Calculated properties

According to GGA-PBEsol, a Mo(W) center in Mn4NbW (F-43m, #216) (1 in 4) has a N(E) within ~0.4 eV of E_F of 1.401 states/eV per atom, a near-E_F spin polarization of 0.10 % and a largest single-site spin moment (m_max) of 0.079 Bohr magnetons.